NaSbH2Cl8 [C2/m] by r2SCAN+rVV10 => mean Bader atomic volume of sodium 9.3 Å^3, mean Bader atomic volume of antimony 12.2 Å^3, mean Bader atomic volume of hydrogen 3.9 Å^3, mean Bader atomic volume of chlorine 32.0 Å^3
Sr2ZnGe2O7 [P-421m] by r2SCAN meta-GGA => mean Bader atomic volume of strontium 17.4 Å^3, mean Bader atomic volume of zinc 10.6 Å^3, mean Bader atomic volume of germanium 8.4 Å^3, mean Bader atomic volume of oxygen 16.4 Å^3
Sn2PdMg2 [C2/m] by r2SCAN meta-GGA => mean Bader atomic volume of magnesium 7.5 Å^3, mean Bader atomic volume of palladium 30.3 Å^3, mean Bader atomic volume of tin 32.2 Å^3
Ti3GeCN [P-3m1] by r2SCAN meta-GGA => mean Bader atomic volume of titanium 8.8 Å^3, mean Bader atomic volume of germanium 21.1 Å^3, mean Bader atomic volume of carbon 12.5 Å^3, mean Bader atomic volume of nitrogen 11.6 Å^3
K8Au6O [R-3] by r2SCAN meta-GGA => mean Bader atomic volume of potassium 22.7 Å^3, mean Bader atomic volume of gold 48.2 Å^3, mean Bader atomic volume of oxygen 21.5 Å^3
Dy2S3 [Pnma] by r2SCAN meta-GGA => mean Bader atomic volume of dysprosium 15.3 Å^3, mean Bader atomic volume of sulfur 25.5 Å^3
BaSrPt8B2 [P6/mmm] by r2SCAN meta-GGA => mean Bader atomic volume of barium 22.7 Å^3, mean Bader atomic volume of strontium 15.9 Å^3, mean Bader atomic volume of platinum 19.1 Å^3, mean Bader atomic volume of boron 6.3 Å^3
In3Cu2Y2 [C2/m] by r2SCAN meta-GGA => mean Bader atomic volume of yttrium 17.3 Å^3, mean Bader atomic volume of copper 19.7 Å^3, mean Bader atomic volume of indium 25.2 Å^3
C4H11N2O6P [P2_1] by r2SCAN+rVV10 => mean Bader atomic volume of carbon 6.6 Å^3, mean Bader atomic volume of hydrogen 4.2 Å^3, mean Bader atomic volume of phosphorus 3.8 Å^3, mean Bader atomic volume of oxygen 18.1 Å^3, mean Bader atomic volume of nitrogen 13.8 Å^3
Ga2La3Si2 [C2/m] by r2SCAN meta-GGA => mean Bader atomic volume of lanthanum 24.2 Å^3, mean Bader atomic volume of gallium 23.5 Å^3, mean Bader atomic volume of silicon 26.9 Å^3
LaY2Pd2Al7 [R-3m] by r2SCAN meta-GGA => mean Bader atomic volume of lanthanum 21.7 Å^3, mean Bader atomic volume of yttrium 17.1 Å^3, mean Bader atomic volume of palladium 25.5 Å^3, mean Bader atomic volume of aluminum 17.9 Å^3
Ga5CoTm [P4/mmm] by r2SCAN meta-GGA => mean Bader atomic volume of thulium 14.7 Å^3, mean Bader atomic volume of cobalt 13.8 Å^3, mean Bader atomic volume of gallium 17.5 Å^3